First-principles data

PET-OMat-S (machine-learned potential) run on Gd3Te2Se (P-3m1) (remark: not the ground state) finished: elastic constant C44 = 45.35 GPa, Poisson's ratio (Hill average) = 0.328, longitudinal speed of sound in a polycrystal = 3.380 km/s, transverse speed of sound in a polycrystal = 1.710 km/s, elastic Debye temperature = 186.1 K
MACE-MPA-0 (machine-learned potential) run on intermetallic W4Mo3 (R-3m) finished: elastic constant C44 = 153.1 GPa, Poisson's ratio (Hill average) = 0.322, longitudinal speed of sound in a polycrystal = 5.883 km/s, transverse speed of sound in a polycrystal = 3.015 km/s, elastic Debye temperature = 400.1 K
PET-OMat-S (machine-learned potential) run on SrCa3Ag6Ga2 (R3m) finished: elastic constant C44 = 15.54 GPa, Poisson's ratio (Hill average) = 0.317, longitudinal speed of sound in a polycrystal = 3.558 km/s, transverse speed of sound in a polycrystal = 1.843 km/s, elastic Debye temperature = 217.0 K
PET-OMat-S (machine-learned potential) run on intermetallic WTa2Mo6 (P-31m) finished: elastic constant C44 = 114.9 GPa, Poisson's ratio (Hill average) = 0.317, longitudinal speed of sound in a polycrystal = 5.466 km/s, transverse speed of sound in a polycrystal = 2.830 km/s, elastic Debye temperature = 372.0 K
PET-OMAD-S (machine-learned potential) run on Zn3Hg3Se5Te (P3m1) finished: elastic constant C44 = 17.64 GPa, Poisson's ratio (Hill average) = 0.342, longitudinal speed of sound in a polycrystal = 3.311 km/s, transverse speed of sound in a polycrystal = 1.621 km/s, elastic Debye temperature = 182.2 K
SevenNet-0 (machine-learned potential) run on potassium scandium hydride K2ScH5 (P4/mmm) finished: elastic constant C44 = 7.50 GPa, Poisson's ratio (Hill average) = 0.253, longitudinal speed of sound in a polycrystal = 4.268 km/s, transverse speed of sound in a polycrystal = 2.455 km/s, elastic Debye temperature = 303.9 K
SevenNet-l3i5 (machine-learned potential) run on Ca2RhN2 (I4/mmm) finished: elastic constant C44 = 38.42 GPa, Poisson's ratio (Hill average) = 0.263, longitudinal speed of sound in a polycrystal = 5.571 km/s, transverse speed of sound in a polycrystal = 3.159 km/s, elastic Debye temperature = 414.0 K
SevenNet-0 (machine-learned potential) run on copper tin silicide Cu5SnSi (P4/mmm) finished: elastic constant C44 = 16.39 GPa, Poisson's ratio (Hill average) = 0.418, longitudinal speed of sound in a polycrystal = 4.096 km/s, transverse speed of sound in a polycrystal = 1.535 km/s, elastic Debye temperature = 213.8 K
DFT (PBEsol) run on tin platinum germanide SnPtGe (F-43m) finished: elastic constant C44 = 14.66 GPa, Poisson's ratio (Hill average) = 0.426, longitudinal speed of sound in a polycrystal = 3.668 km/s, transverse speed of sound in a polycrystal = 1.316 km/s, elastic Debye temperature = 163.2 K
PET-OMAD-S (machine-learned potential) run on tantalum hafnium vanadium carbide Ta2Hf3VC3 (P3m1) finished: elastic constant C44 = 69.38 GPa, Poisson's ratio (Hill average) = 0.272, longitudinal speed of sound in a polycrystal = 4.810 km/s, transverse speed of sound in a polycrystal = 2.692 km/s, elastic Debye temperature = 368.0 K
PET-OMat-S (machine-learned potential) run on scandium hafnium nitride Sc2HfN3 (P-3m1) finished: elastic constant C44 = 159.6 GPa, Poisson's ratio (Hill average) = 0.199, longitudinal speed of sound in a polycrystal = 7.609 km/s, transverse speed of sound in a polycrystal = 4.665 km/s, elastic Debye temperature = 678.1 K
PET-OMat-S (machine-learned potential) run on Si3GeSn2 (P3m1) finished: elastic constant C44 = 34.17 GPa, Poisson's ratio (Hill average) = 0.228, Vickers hardness (empirical estimate) = 5.707 GPa, longitudinal speed of sound in a polycrystal = 5.045 km/s, transverse speed of sound in a polycrystal = 2.996 km/s, elastic Debye temperature = 333.8 K
MACE-MPA-0 (machine-learned potential) run on magnesium iron nickel carbide MgFeNi2C (P4/mmm) finished: elastic constant C44 = 71.27 GPa, Poisson's ratio (Hill average) = 0.292, longitudinal speed of sound in a polycrystal = 6.260 km/s, transverse speed of sound in a polycrystal = 3.396 km/s, elastic Debye temperature = 505.0 K
BLYP run on AgGa3As2S2 (P-4m2) finished: elastic constant C44 = 32.20 GPa, Poisson's ratio (Hill average) = 0.265, longitudinal speed of sound in a polycrystal = 4.363 km/s, transverse speed of sound in a polycrystal = 2.469 km/s, elastic Debye temperature = 281.4 K
DFT (PBEsol) run on Cd5ZnS4Te2 (P3m1) finished: elastic constant C44 = 12.92 GPa, Poisson's ratio (Hill average) = 0.368, longitudinal speed of sound in a polycrystal = 3.737 km/s, transverse speed of sound in a polycrystal = 1.706 km/s, elastic Debye temperature = 191.7 K
DFT (PBEsol) run on intermetallic ScAuPtZn (F-43m) finished: elastic constant C44 = 50.22 GPa, Drude plasma energy (mean over directions) = 6.745 eV, resistivity times mean free path, ρλ (mean over directions) = 8.798 10⁻¹⁶ Ω m², Poisson's ratio (Hill average) = 0.424
DFT (PBEsol) run on CuAg2In (I4/mmm) finished: elastic constant C44 = 45.38 GPa
SevenNet-0 (machine-learned potential) run on scandium titanium phosphide ScTiP2 (P4/mmm) finished: elastic constant C44 = 30.14 GPa, Poisson's ratio (Hill average) = 0.318, longitudinal speed of sound in a polycrystal = 6.992 km/s, transverse speed of sound in a polycrystal = 3.615 km/s, elastic Debye temperature = 466.8 K
Stillinger-Weber (force field) run on HgZn4SSe4 (I-4m2) finished: elastic constant C44 = 31.23 GPa, Poisson's ratio (Hill average) = 0.323, longitudinal speed of sound in a polycrystal = 4.175 km/s, transverse speed of sound in a polycrystal = 2.135 km/s, elastic Debye temperature = 249.7 K
SevenNet-l3i5 (machine-learned potential) run on CuGaGe2O6 (R3) finished: elastic constant C44 = 27.35 GPa, Poisson's ratio (Hill average) = 0.336, longitudinal speed of sound in a polycrystal = 5.942 km/s, transverse speed of sound in a polycrystal = 2.957 km/s, elastic Debye temperature = 455.7 K
PET-OMAD-S (machine-learned potential) run on beryllium tin lead phosphide Be2SnPbP4 (I-4) finished: elastic constant C44 = 52.69 GPa, Poisson's ratio (Hill average) = 0.261, longitudinal speed of sound in a polycrystal = 5.089 km/s, transverse speed of sound in a polycrystal = 2.897 km/s, elastic Debye temperature = 353.4 K
SevenNet-l3i5 (machine-learned potential) run on intermetallic Ti2RhPtIn2 (P-6m2) finished: elastic constant C44 = 13.53 GPa, Poisson's ratio (Hill average) = 0.431, longitudinal speed of sound in a polycrystal = 4.110 km/s, transverse speed of sound in a polycrystal = 1.427 km/s, elastic Debye temperature = 186.2 K
PET-OMat-S (machine-learned potential) run on intermetallic Al2LaZn3 (P6/mmm) finished: elastic constant C44 = 41.12 GPa, Poisson's ratio (Hill average) = 0.293, longitudinal speed of sound in a polycrystal = 4.490 km/s, transverse speed of sound in a polycrystal = 2.429 km/s, elastic Debye temperature = 301.9 K
r2SCAN meta-GGA run on intermetallic TaCr (Pm-3m) finished: elastic constant C44 = 34.85 GPa, Poisson's ratio (Hill average) = 0.391, longitudinal speed of sound in a polycrystal = 4.832 km/s, transverse speed of sound in a polycrystal = 2.046 km/s, elastic Debye temperature = 281.5 K